DFT results

Compound  Space group  Theory  Volume [Å3/atom]
Bi3As  Cm  PET-OMat-S (machine-learned potential)  33
HfNbN2  Ama2  r2SCAN  11